First-principles data

According to DFT-LDA, Al5Co2 in R-3m, #166 (no spin) has a near-Fermi-level density of states (DOS, window half-width ≈ 0.4 eV) of 0.681 states/eV per atom.

At the TM level, Au10Co2InSn3 in Cm, #8 (spins ferromagnetic) shows a near-Fermi-level density of states (DOS, window half-width ≈ 0.4 eV) of 0.508 states/eV per atom, an electron spin polarization in an energy window around E_F of -36.10 % and a maximum local spin moment of 1.505 μB.

At the GFN1-xTB (tight binding) level, CGe3Si2 in P3m1, #156 (+2% biaxial strain in the (10-10) plane, other dimensions held) shows a near-Fermi-level density of states (DOS, window half-width ≈ 0.4 eV) of 0.210 states/eV per atom, a strain energy of 9.038 meV/atom and a mean in-plane normal stress in the tension-positive convention of 3.537 GPa.

According to WC, B6CrTa4Zr in P2/m, #10 has a near-Fermi-level density of states (DOS, window half-width ≈ 0.4 eV) of 0.298 states/eV per atom.

At the DFT (PBEsol) level, Rh2Si2U in Fmmm, #69 shows a near-Fermi-level density of states (DOS, window half-width ≈ 0.4 eV) of 1.512 states/eV per atom and a maximum local spin moment of 1.652 μB. In experiments on Rh2Si2U (ThCr2Si2 type, I4/mmm), the ordered moment is 1.95 μB (for U).

At the TASK level, STa4Te7 in Pm, #6 (+4.5% biaxial strain in the (001) plane) shows a near-Fermi-level density of states (DOS, window half-width ≈ 0.4 eV) of 0.480 states/eV per atom.

At the DFT (PBEsol) level, Ge2IrNi in P21/c, #14 (-0.75% biaxial strain in the (001) plane) shows a near-Fermi-level density of states (DOS, window half-width ≈ 0.4 eV) of 0.332 states/eV per atom, a strain energy of 1.202 meV/atom and a mean in-plane normal stress in the tension-positive convention of -1.748 GPa.

At the DFT-LDA level, GaHf4S8 in F-43m, #216 shows a near-Fermi-level density of states (DOS, window half-width ≈ 0.4 eV) of 0.398 states/eV per atom.

According to DFT (PBEsol), Fe7PdPt4 in P-1, #2 has a near-Fermi-level density of states (DOS, window half-width ≈ 0.4 eV) of 0.977 states/eV per atom, an electron spin polarization in an energy window around E_F of -41.88 % and a maximum local spin moment of 2.771 μB.

According to optB88-vdW, CaIrS6Sr2 in P21/c, #14 has a near-Fermi-level density of states (DOS, window half-width ≈ 0.4 eV) of 0.640 states/eV per atom.

According to r2SCAN+rVV10, Al5GaN5Sb in P3m1, #156 has a near-Fermi-level density of states (DOS, window half-width ≈ 0.4 eV) of 0.089 states/eV per atom.

At the DFT-LDA level, Nb6C5S in P-31m shows a near-Fermi-level density of states (DOS, window half-width ≈ 0.4 eV) of 0.470 states/eV per atom.

According to rev-vdW-DF2, PtTaTe5 in Cmcm, #63 has a near-Fermi-level density of states (DOS, window half-width ≈ 0.4 eV) of 0.304 states/eV per atom.

According to DFT (PBEsol), Sc9Al3O2 in P-3m1 (-3.6% uniaxial strain along [11-20]) (remark: doubtful: the average over energy may be far from the value at the Fermi level itself, and can even change the other way) has a near-Fermi-level density of states (DOS, window half-width ≈ 0.4 eV) of 0.828 states/eV per atom.

At the TASK level, Ir2Ti in I41/amd, #141 (on the lattice of TiCo2) shows a near-Fermi-level density of states (DOS, window half-width ≈ 0.4 eV) of 0.431 states/eV per atom.

According to WC, Ca2Ga4LaSi4Y in C2/m, #12 has a near-Fermi-level density of states (DOS, window half-width ≈ 0.4 eV) of 0.353 states/eV per atom.